Simulation summary

Compound & System & Method & Remark & Result \\
\hline
CH3CH2CH2CH* on Rh(111) & - & RPBE//rev-vdW-DF2 & the same calculation in rev-vdW-DF2 missed its lab check; some starts fell apart, so it may be short-lived & reaction energy of formation from gaseous CH4 and gaseous H2 3.58 eV \\
CH3CH2CH2 on Si-terminated C54-TiSi2(111) & - & rev-vdW-DF2 & this method missed its lab check & reaction energy of formation from gaseous CH4 and gaseous H2 1.42 eV \\
CH3NC(CH3)N adsorbed on the (010) surface of ScSi with mixed Sc/Si termination (lattice parameters c < a < b) & - & r2SCAN+rVV10//rev-vdW-DF2 & the same calculation in rev-vdW-DF2 missed its lab check; the program warned about an electronic state & formation energy referenced to gas-phase CH4, NH3 and H2 2.11 eV \\
O at an interstitial site in amorphous Ga-Zn oxide (Ga:Zn = 5:1 at. ratio) & at a site where it rests at charge 0 as a peroxide ion, with O bonded to Ga at 1.94 Å, Ga at 2.03 Å, and O bonded to Ga at 1.91 Å, Ga at 2.08 Å, Fermi level at the conduction band minimum, against ½O2 & HISS & a learned potential made the glass; not checked against measurements, and a related check on crystals missed; one site in one model & E^f (q = 0) 1.15 eV; E^f (q = -2) -3.33 eV \\
SiCl2N(C(CH3)(NCH3))(CH3) adsorbed on Si-terminated IrSi(011) (axes b < a < c) & - & r2SCAN+rVV10//rev-vdW-DF2 & the same calculation in rev-vdW-DF2 missed its lab check; some starts fell apart, so it may be short-lived & formation energy referenced to gas-phase CH4, NH3, SiH4, HCl and H2 -0.45 eV \\
Ti(NH)I2 on the N/Ti-terminated (100) surface of TiN & - & r2SCAN+rVV10//rev-vdW-DF2 & the same calculation in rev-vdW-DF2 missed its lab check & energy of formation from Ti(s), HI(g), NH3(g) and H2(g) -5.65 eV \\
Mo(CO) on O/Mo(110) at an O precoverage of 8.0 atoms/nm² & 1.12 nm² cell & RPBE//rev-vdW-DF2 & the same calculation in rev-vdW-DF2 missed its lab check on clean surfaces; the layer rearranges into a higher form than its reference, and a lower one may exist & energy of formation from Mo(s), CH4(g), H2O(g) and H2(g) 3.14 eV; coverage-induced change in adsorption energy from the clean surface (positive if weaker) 1.00 eV \\
CNH on the Ni/Si-terminated (111) surface of NiSi & - & optB88-vdW//rev-vdW-DF2 & the same calculation in rev-vdW-DF2 missed its lab check & formation energy referenced to gas-phase CH4, NH3 and H2 1.69 eV \\
cyclo-CCH(O)CHCHCH adsorbed on Ru(10-15) & - & optB88-vdW//rev-vdW-DF2 & the same calculation in rev-vdW-DF2 missed its lab check & formation energy referenced to gas-phase H2O, CH4 and H2 4.58 eV \\
Al(CH3)Cl on the Al/Ir-terminated (110) surface of IrAl & - & rev-vdW-DF2 & this method missed its lab check & energy of formation from Al(s), CH4(g), HCl(g) and H2(g) -2.41 eV \\
a-In-Ga-Zn-O (In:Ga:Zn = 3:1:1) containing an O_i defect & at a site where it rests at charge 0 as a peroxide ion, with O bonded to In at 2.16 Å, In at 2.19 Å, and O bonded to In at 2.16 Å, In at 2.19 Å, Zn at 2.48 Å, Fermi level at the conduction band minimum, against ½O2 & r²SCAN & a learned potential made the glass; not checked against measurements, and a related check on crystals missed; one site in one model & E^f (q = 0) 0.88 eV; E^f (q = -2) -0.30 eV \\
CHCHCHC adsorbed on Al-terminated γ-TiAl(110) & - & rev-vdW-DF2 & this method missed its lab check & reaction energy of formation from gaseous CH4 and gaseous H2 3.75 eV \\
an interstitial O2 molecule in amorphous In-Zn oxide (In:Zn = 2:1) & at a site beside a void where it rests at charge 0 as a triplet O2 molecule, with O bonded to no metal, and O bonded to In at 2.56 Å, Fermi level at the conduction band minimum, against O2 gas & HSE06 (relaxed in HSE06) & a learned potential made the glass; not checked against measurements, and a related check on crystals missed; without dispersion; one site in one model & E^f (q = 0) 1.44 eV; E^f (q = -1) 1.23 eV; E^f (q = -2) 0.72 eV \\
SiClN(CH3)2 adsorbate on Mo5Si3(110), Si-terminated & - & optB88-vdW//rev-vdW-DF2 & the same calculation in rev-vdW-DF2 missed its lab check & formation energy referenced to gas-phase CH4, NH3, SiH4, HCl and H2 -0.66 eV \\
substitutional N on the O site in amorphous In-Ga-O (In:Ga = 2:1) & mean over sites, Fermi level at the conduction band minimum, against ½N2 and ½O2 & HISS & a learned potential made the glass; not checked against measurements, and a related check on crystals missed; a single hole may be bound too weakly & E^f (q = 0) 4.76 eV \\
CH3N(C)CHCO adsorbed on Co(0001) & - & optB88-vdW//rev-vdW-DF2 & the same calculation in rev-vdW-DF2 missed its lab check & E_f (vs. CH4(g), NH3(g), H2O(g), H2(g)) 5.00 eV \\
H atom adsorbed on Ir(111) at an O precoverage of 5.0 nm⁻² & 1.61 nm² cell & r2SCAN+rVV10//rev-vdW-DF2 & the same calculation in rev-vdW-DF2 missed its lab check on clean surfaces & E_f [reference species: H2(g)] -0.54 eV \\
a-In-Ga-Zn-O (In:Ga:Zn = 1:2:1) containing an O_i defect & at a site where it rests at charge 0 as a peroxide ion, with O bonded to Ga at 1.89 Å, Zn at 2.09 Å, and O bonded to Zn at 2.03 Å, In at 2.16 Å, Fermi level at the conduction band minimum, against ½O2 & HSE06 (relaxed in HSE06) & a learned potential made the glass; not checked against measurements, and a related check on crystals missed; one site in one model & E^f (q = 0) 0.83 eV; E^f (q = -2) -1.47 eV \\
acac adsorbed on Al-terminated RuAl(100) & acac: acetylacetonate & RPBE//rev-vdW-DF2 & the same calculation in rev-vdW-DF2 missed its lab check & formation energy referenced to gas-phase CH4, H2O and H2 4.80 eV \\
self-trapped holes (a peroxide at charge +2) in amorphous In-Ga-Zn oxide (In:Ga:Zn = 3:2:1) & on atoms within a few Å of an O site at the top of the valence band, originally bonded to Ga at 1.96 Å, Zn at 1.97 Å, Zn at 2.04 Å, In at 2.32 Å, Fermi level at the conduction band minimum, against the perfect film & DD-PBE0 & a learned potential made the glass; not checked against measurements, and a related check on crystals missed; a single hole may be bound too weakly; one site in one model & E^f (q = +1) 2.02 eV \\
substitutional Cl on the O site in amorphous In-Zn-O (In:Zn = 5:1) & at an O site originally bonded to Zn at 1.93 Å, In at 2.10 Å, In at 2.14 Å, Fermi level at the conduction band minimum, against ½Cl2 and ½O2 & HSE06 & a learned potential made the glass; not checked against measurements; one site in one model; includes a lasting rearrangement of the glass & E^f (q = -1) 3.34 eV \\
interstitial Cl in amorphous InGaZnO4 (cooling rate of 3 × 10¹² K/s) & at a site where it rests at charge -1 as a chloride ion, with Cl bonded to Zn at 2.56 Å, In at 2.62 Å, In at 3.00 Å, Fermi level at the conduction band minimum, against ½Cl2 & HSE06 (relaxed in HSE06) & a learned potential made the glass; not checked against measurements; one site in one model & E^f (q = -1) -0.51 eV \\
an interstitial O2 molecule in amorphous In-Ga-Zn oxide (In:Ga:Zn = 2:1:1) & at a site beside a void where it rests at charge 0 as a triplet O2 molecule, with O bonded to no metal, and O bonded to no metal, Fermi level at the conduction band minimum, against O2 gas & DD-PBE0 & a learned potential made the glass; not checked against measurements, and a related check on crystals missed; without dispersion; one site in one model & E^f (q = 0) 0.11 eV; E^f (q = -1) -0.43 eV; E^f (q = -2) -0.51 eV \\
SiCl2F adsorbate on NbSi2(10-12), Si-terminated & - & RPBE//rev-vdW-DF2 & the same calculation in rev-vdW-DF2 missed its lab check & E_f (vs. HF(g), SiH4(g), HCl(g), H2(g)) -2.52 eV \\
O at an interstitial site in amorphous In-Ga oxide (In:Ga = 1:2 at. ratio) & at a site where it rests at charge 0 as a peroxide ion, with O bonded to Ga at 1.95 Å, In at 2.36 Å, and O bonded to Ga at 1.91 Å, In at 2.17 Å, Fermi level at the conduction band minimum, against ½O2 & HSE06 & a learned potential made the glass; not checked against measurements, and a related check on crystals missed; a single hole may be bound too weakly; one site in one model; includes a lasting rearrangement of the glass & E^f (q = -1) 0.14 eV \\
one N atom replacing one O atom in a-Ga2O3 & at an O site originally bonded to Ga at 1.86 Å, Ga at 1.86 Å, Ga at 1.91 Å, Fermi level at the conduction band minimum, against ½N2 and ½O2 & r²SCAN & a learned potential made the glass; not checked against measurements, and a related check on crystals missed; one site in one model; includes a lasting rearrangement of the glass & E^f (q = +1) 5.32 eV \\
CH3C(CH)(CH2)NH2 adsorbed on the Mo/N-terminated (001) surface of β-Mo2N & - & RPBE//rev-vdW-DF2 & the same calculation in rev-vdW-DF2 missed its lab check & formation energy referenced to gas-phase CH4, NH3 and H2 3.99 eV \\
Ni(CO)2/NiAl(110) adsorption system (Al/Ni-terminated, 5.3 Al(CH3)/nm² preadsorbed) & 0.94 nm² cell & rev-vdW-DF2 & this method missed its lab check on clean surfaces & energy of formation from Ni(s), CH4(g), H2O(g) and H2(g) 2.53 eV; coverage-induced change in adsorption energy from the clean surface (positive if weaker) -0.53 eV \\
Ta(CH3O)4N on N-terminated ε-TaN(10-11) & - & rev-vdW-DF2 & this method missed its lab check & formation energy relative to Ta(s), CH4(g), H2O(g), NH3(g) and H2(g) -3.34 eV \\
Mo(CO)4/t-MoSi2(112) (Si-terminated) & - & optB88-vdW//rev-vdW-DF2 & the same calculation in rev-vdW-DF2 missed its lab check; some starts fell apart, so it may be short-lived & energy of formation from Mo(s), CH4(g), H2O(g) and H2(g) 5.68 eV \\
CH3NCH on the Si/Ti-terminated (0001) surface of Ti5Si3 & - & r2SCAN+rVV10//rev-vdW-DF2 & the same calculation in rev-vdW-DF2 missed its lab check; run without spin, with rev-vdW-DF2's change with spin added; the program warned about an electronic state & formation energy referenced to gas-phase CH4, NH3 and H2 0.26 eV \\
CHCHCHCHCHCH* on Ni(111) & - & RPBE//rev-vdW-DF2 & the same calculation in rev-vdW-DF2 missed its lab check & reaction energy of formation from gaseous CH4 and gaseous H2 7.98 eV \\